Simulation summary

crystal & system & method & remark & average length of the bonds undergoing the stretching vibration [Å] \\
\hline
α-cristobalite SiO2(101) with 4.9 single silanols per nm² & band of the symmetric C-H stretch of CH3 bonded to Si (3 modes per cell) at the reacting site after the step O-H* + SiMe3(NMe2) → O-SiMe3* + HNMe2, 1.6 nm² cell & HSE06-D3(BJ) & the product may have lower forms & 1.094 \\